First-principles data

Formula & Space group & Case & Theory & Remark & Result \\
\hline
Cu(dmap)2 adsorbed on Al/Cu-terminated θ-CuAl2(101) & - & dmap: 1-dimethylamino-2-propoxide & RPBE//rev-vdW-DF2 & the same calculation in rev-vdW-DF2 missed its lab check on binding energies; a bond is so stretched that an adsorbate may be little more than its pieces; some starts fell apart, so it may be short-lived & adsorption free energy in the harmonic approximation at 200 °C and 10 Pa -0.92 eV; adsorption free energy in the harmonic approximation at 300 °C and 10 Pa -0.63 eV; adsorption free energy in the harmonic approximation at 400 °C and 10 Pa -0.35 eV \\
hydroxylated hexagonal La$_{2}$O$_{3}$(0001) surface at a coverage of 10.0 OH nm⁻² & - & surface O atom (bonded to 5 La; 3.2 Å below the adsorbate-free surface's top heavy atom) beside the adsorbed product of the step O-H* + O-Hf(C5H5)(NMe2)2* → (O)2Hf(C5H5)(NMe2)* + HNMe2 (earlier: HfCp(NMe2)3 binds at O-H and loses NMe2 as HNMe2), at a coverage of 0.83/nm² & HSE06 ΔSCF on r2SCAN+rVV10 geometries & its lab check passed, but had no case like this; one of several forms of this termination; the surface is metastable, as it has a lower form; the substrate's O line converged slowly; the product may have lower forms; a little less sure, as it converged slowly & O 1s binding energy shift relative to the substrate peak -0.38 eV \\
baddeleyite (zirconia) & - & substitutional N impurity at the O site neighboring a substitutional Ga impurity at the Zr site (NO–GaZr), charge state +4, 3-fold coordinated O site, C1 symmetry & HSE06 at r2SCAN's lattice & the structure may be metastable in r2SCAN & ⟨d(N–O)⟩ over 2 O neighbors of the defect N 1.229 angstrom \\
a-In–Ga–Zn–O with cation ratio In:Ga:Zn = 3:1:1 & - & In atom (bonded to 5 O; 2.65 Å from the defect) at an O vacancy (charge 0; the missing O was bonded to 3 In and 1 Zn; nearest metals In at 2.0 Å, In at 2.1 Å, Zn at 2.5 Å, In at 2.7 Å and Zn at 2.9 Å) & LAK on r2SCAN geometries & such values missed their lab check, which had only other elements; a learned potential made the glass; it may ionize in a larger cell & QCC C_Q for In-115 -284 MHz \\
Os-doped 2H-MoSe$_{2}$ (P63/mmc) with 4.17% of Mo sites substituted (6.7×10²⁰ cm⁻³) & - & layered bulk, q = 0 dopants in a periodic supercell, cell fixed at the host r2SCAN+rVV10 lattice, dopant site mm2, spin-orbit coupling not included & r2SCAN on r2SCAN+rVV10 geometries & not checked against measurements; another form is close in energy, and other methods may prefer it & calculated mean energy of the in-gap dopant band (VBM = 0) 0.46 eV; calculated E$_{bottom}$(in-gap impurity band) − E$_{V}$ 0.33 eV; calculated E$_{max}$(in-gap impurity band) − E$_{v}$ 0.53 eV; fractional occupation of the impurity band in the band gap 100 %; Os contribution to the impurity band in the band gap 23 %; projection of the in-gap impurity band onto the atoms adjacent to Os 10 % \\
amorphous In-Ga oxide (In:Ga = 2:1) & - & O atom (neighbours Ga at 1.86 Å (which has 4 O), In at 2.16 Å (6 O), In at 2.16 Å (6 O)), defect-free, quenched sample 1, rearranged to a lower form, 1 eV broadening, energy scale calibrated to ZnO's measured peak & LAK with a full core hole on r2SCAN geometries & such values missed their lab check; a learned potential made the glass & E$_{onset}$ (O K-edge, σ = 0.25 Mb) 531.38 eV; O K-edge XAS centroid (528–548 eV) 538.79 eV; location of the 1st of 5 maxima in the O K-edge absorption cross-section 533.0 eV; position of the 2nd of 5 oxygen K-edge absorption peaks 538.0 eV; O K-edge absorption peak energy (3rd of 5 peaks) 541.0 eV; O K-edge XANES peak energy (peak 4 of 5) 543.7 eV \\
β-ZrF$_{4}$ (100) surface & - & ligand transfer F* + SiCl4 → Cl* + SiFCl3, which hands Cl to a top Zr atom (originally bonded to 6 F; already with 2 Cl in place of as many F), 1.54 nm² slab cell & ωB97M-V//r2SCAN+rVV10 & not checked against measurements; other bonds change too & overall reaction energy, separated reactants to separated products -0.21 eV \\
non-crystalline In-Zn oxide of metal composition In:Zn = 1:2 & - & Zn atom (bonded to 4 O; 3.27 Å from the defect) at an O vacancy (charge 0; the missing O was bonded to 1 In and 2 Zn; nearest metals Zn at 1.6 Å, Zn at 1.6 Å, In at 1.9 Å, Zn at 3.3 Å and Zn at 3.4 Å) & HSE06 on r2SCAN geometries & such values missed their lab check; a learned potential made the glass & C_Q(⁶⁷Zn) 26.3 MHz \\
Ta-doped MgZnO$_{2}$ (Pmc2₁), 6.25% Ta_Mg, 1.3×10²¹ cm⁻³ & - & ordered alloy, periodic array of neutral dopants, at the undoped r2SCAN lattice, site symmetry 1, no spin-orbit coupling & TASK on r2SCAN geometries & the same calculation in HSE06 missed its lab check; another form is close in energy, and other methods may prefer it & calculated shift in band-gap energy when the undoped host is given as many electrons, balanced by a uniform positive background charge -0.095 eV; shift of the absorption edge to higher energy in the dopant-free host with the same number of extra electrons in jellium 0.948 eV; optical effective mass of the undoped host with the same number of electrons added in a jellium background 0.512 mₑ; unscreened plasma frequency of the undoped host with the same number of electrons in a jellium background 1.89 eV \\
CHC(O)CO* → CHC(C)O* + O* on Ir(100) & - & - & rev-vdW-DF2 & not checked against measurements & reaction energy with each species adsorbed separately -0.02 eV \\
non-crystalline Ga-Zn oxide of metal composition Ga:Zn = 2:1 & - & Ga atom (bonded to 4 O; 3.68 Å from the defect) at an O vacancy (charge 0; the missing O was bonded to 2 Ga and 1 Zn; nearest metals Ga at 1.5 Å, Ga at 1.6 Å, Zn at 2.4 Å, Zn at 3.1 Å and Ga at 3.2 Å) & HSE06 on r2SCAN geometries & such values missed their lab check; a learned potential made the glass & ⁷¹Ga quadrupolar coupling constant C_Q -15.7 MHz \\
the reaction CH3OH* → CH3O* + H* on Rh(111) precovered with 1.3 hfac per nm² & - & 1.57 nm² cell, hfac: hexafluoroacetylacetonate & RPBE//rev-vdW-DF2 & the barrier may be too high, as the path starts above the reactants' lowest state & reaction barrier measured from the adsorbed reactant 1.34 eV; E$_{TS}$ − E(separately adsorbed products) 1.07 eV \\
adsorbed Al(iPr-amd)Cl$_{2}$ on Ni$_{2}$Al$_{3}$(10-11) with Al termination & - & iPr-amd: N,N'-diisopropylacetamidinate & rev-vdW-DF2 & some starts fell apart, so it may be short-lived & length of the longest Al-Cl bond within the adsorbed species 2.16 angstrom \\
a-In–Ga–Zn–O with cation ratio In:Ga:Zn = 3:2:1 & - & O atom (bonded to 1 In, 1 Ga and 1 Zn; 3.94 Å from the defect) at an O vacancy holding one H (charge -1; as H on metal; the missing O was bonded to 1 In, 1 Ga and 1 Zn; nearest metals Zn at 1.9 Å, Ga at 1.9 Å, In at 2.2 Å, Ga at 3.2 Å and In at 3.7 Å) & HSE06 on r2SCAN geometries & such values missed their lab check; a learned potential made the glass; metals trap two of the electrons, and in HSE06 such forms are almost never as stable as charge +1 & C_Q (e²qQ/h) of ¹⁷O 4.94 MHz \\
antipolar orthorhombic (Pbca) ZrO2 with Sr on 3.12% of the cation sites and W on 3.12% of the cation sites & - & stress-free, one quasi-random Zr30SrWO64 cell & r2SCAN+rVV10 & - & effective coordination of O atoms 3.3; average bond length l$_{av}$ of O 2.139 angstrom \\
BiSbTe$_{3}$ & P2/m & substitutional Zn impurity at the Bi site (ZnBi), chemically ordered alloy & DD-RSH-CAM & this method missed its lab check & most positive stable charge state 0.00 e; lower end of the stable charge-state range -1 e \\
inward hopping of O at the Si termination of tetragonal MoSi$_{2}$(112) & - & 8 O adatoms per cell (9.7 per nm²), the least tightly bound one going from its lowest-energy adsorbed state to its lowest-energy absorbed state up to 2.15 Å deep, the rest staying on the surface & r2SCAN+rVV10 + harmonic transition-state theory on rescaled rev-vdW-DF2 geometries and vibrations & not checked against measurements; the layer reconstructs the surface, and other reconstructions may be lower; metastable, as a structure with another adatom moved lies lower & lg(k/s⁻¹) at 200 °C -3.1; lg(k/s⁻¹) at 300 °C -0.3; lg(k/s⁻¹) at 400 °C 1.7 \\
non-crystalline In-Zn oxide of metal composition In:Zn = 5:1 & - & O atom (of those within 4 Å) whose 1s level changes most at an O vacancy holding one H (charge -1; with two electrons trapped on metals) & LAK ΔSCF on r2SCAN geometries & not checked against measurements; a learned potential made the glass; without the cell's charged background, about 0.2 eV higher per unit of positive charge; most sites may ionize in a larger cell; some sites aren't minima in HSE06; most sites are probably less stable than at charge +1 & average O 1s chemical shift from the mean oxygen binding energy in the defect-free film (13 sites) -0.35 eV; O 1s core-level binding energy shift relative to the O average in the defect-free film (minimum over 13 sites) -0.95 eV; highest of 13 site-resolved oxygen 1s binding-energy shifts, with the oxygen mean in the defect-free film taken as zero 0.12 eV; ΔE$_{B}$(O 1s) relative to the O average in the defect-free film (mean of the 4 sites coordinated to 3 In) -0.49 eV; ΔE$_{B}$(O 1s) relative to the O average in the defect-free film (mean of the 7 sites coordinated to 4 In) -0.19 eV \\
wurtzite aluminum nitride & P6$_{3}$mc & substitutional S impurity at the N site neighboring a substitutional Ge impurity at the Al site (SN–GeAl), charge 0, atom: S with 3 Al at 2.22 to 2.25 Å and 1 Ge at 2.49 Å, part of the defect & r²SCAN & - & ground-state partial charge on sulfur from Bader analysis -1.56 e \\
RhSi & Pnma & V migration by the vacancy mechanism, on Rh's site, paired with a vacancy of Rh, axes b < a < c & r²SCAN & not checked against measurements & solute–vacancy binding energy (positive = attractive) 0.28 eV \\
H in place of one Si atom 4.6 Å below the Si/Ti-terminated C54-TiSi2(131) surface & - & axes a < b < c, H sits at the side of the vacancy, whose formation is included & rev-vdW-DF2 & this method missed its lab check on pure metals & E$_{subst}$(H_Si) relative to ½ H$_{2}$(g) and Si(s) 2.15 eV \\
a-In–Ga–Zn–O with cation ratio In:Ga:Zn = 2:1:1 & - & O atom (neighbours Ga at 1.89 Å (which has 4 O), Zn at 2.02 Å (4 O), In at 2.27 Å (6 O), In at 2.35 Å (6 O)), pristine, quenched model 6, 1 eV broadening, energies calibrated against the measured ZnO peak & r2SCAN with a full core hole & not checked against measurements; a learned potential made the glass & maximum cross-section σ$_{max}$ of the 1st of 2 O K-edge absorption peaks 0.96 Mb; oxygen K-edge photoabsorption cross section at peak 2 of 2 0.90 Mb \\
Ti on Zr's site in amorphous Ru50Zr50 & - & mean over sites & r²SCAN & not checked against measurements; a learned potential made the glass; only 1 site gave a value; sites were chosen for an easy hop of the host's atom & E$_{b}$(solute–V_Zr), neighbouring pair, positive for attraction -0.18 eV; migration energy for exchange with a neighbouring Zr vacancy 0.39 eV \\
encounter complex in the gas-phase protolytic reaction of In(CH$_{3}$O)Cl$_{2}$ with CH$_{3}$OH yielding In(CH$_{3}$O)$_{2}$Cl and HCl & - & S = 0 & ωB97M-V//ωB97X-D3(BJ) & not checked against measurements & enthalpy at 298 K with respect to the infinitely separated reactants -85.8 kJ mol⁻¹ \\
TaAl$_{3}$ (tantalum trialuminide) & I4/mmm & D0₂₂ structure, (001)[010] shear at a constant hydrostatic pressure of 4 GPa, other stresses relaxed, stress and strain measured from the pressurized state & GGA-PBEsol & - & true shear stress at a shear strain of 21% 18.3 GPa \\
a-In–Ga–Zn–O with cation ratio In:Ga:Zn = 1:3:2 & - & nearest metal to an H on metal at interstitial H (charge -1) & HSE06 on r2SCAN geometries & such values missed their lab check, which had only other elements; a learned potential made the glass; some sites include a lasting rearrangement of the glass; most sites probably have a lower form & mean absolute ¹¹⁵In NQCC (C_Q) for 5 sites occupied by In 255 MHz; min abs(C_Q) for ¹¹⁵In over 5 sites where that atom is In 83 MHz; ¹¹⁵In nuclear quadrupole coupling constant C_Q (absolute value, maximum over 5 indium sites) 400 MHz; standard deviation (1σ) of the magnitude of the ¹¹⁵In quadrupolar coupling constant C_Q over 5 In sites 123 MHz \\
SiO$_{2}$ on fully strained Si$_{0.75}$Ge$_{0.25}$(001) (a$_{∥}$ = a_Si) & - & Si dangling bond (backed by two Si and one Ge, a centre of the Pb family) near the interface, 0.9 Å into the Si0.75Ge0.25 from interface 1, total charge 0, reaction: Si-H + H2S → Si-SH + H2 & RPBE & one path at one site in one model; the products have a lower arrangement; not checked against measurements & final-state energy minus the summed energies of the separate neutral passivated site and gas-phase H$_{2}$S molecule 1.71 eV \\
IrCl(CO)$_{3}$ adsorbate on the Si-terminated (011) surface of IrSi (axis setting b < a < c) precovered with 7.6 Cl atoms per nm² & - & slab cell with a surface area of 1.57 nm² & rev-vdW-DF2 & a bond is so stretched that an adsorbate may be little more than its pieces; the layer rearranges into a higher form than its reference, and a lower one may exist; an adsorbed state may be short-lived; it may split as it lands & Bader charge on the adsorbate (net) -0.80 e; change in surface work function after adsorption -0.09 eV; ω$_{max}$ of the adsorbate (harmonic) 2046 cm⁻¹ \\
monoclinic HfO2 & P21/c & vacancy of Hf next to a vacancy of O, on the O site with 3 Hf neighbours at a mean 2.08 Å, net spin 1 μB at charge +1 and 0 μB at charge 0 & r²SCAN & from an extrapolated curve; such barriers missed their lab check, and real ones can be far lower & ΔE$_{b}$ for e⁻ capture (Marcus), initial charge state +1 1.26 eV \\
an O vacancy with added SH near the interface of amorphous Al2O3 on amorphous InGaZnO4 & - & 0.2 Å into the amorphous InGaZnO4 from interface 1 & HSE & one site in one model; the glass itself may hold the carrier; the passivant doesn't stay bonded at the defect; an unsure charge correction; this method missed its lab check & (+5/+3) charge transition level above the a-InGaZnO$_{4}$ VBM 1.86 eV \\
NiSi (nickel monosilicide) & Pnma & structure type MnP, lattice parameters b < a < c, loaded normal to (010) under uniaxial strain conditions, zero lateral strain & r²SCAN & - & lowest phonon frequency at 12% tensile strain (small-supercell wavevectors, translational modes excluded, negative if imaginary) 2.42 THz \\
amorphous In-Ga-Zn oxide (In:Ga:Zn = 5:1:6) & - & O atom (bonded to 1 In, 1 Ga and 2 Zn at 1.88 to 2.23 Å), defect-free, quenched sample 5 & HSE06 on r2SCAN geometries & such values missed their lab check; a learned potential made the glass & C_Q (e²qQ/h) of ¹⁷O 1.80 MHz \\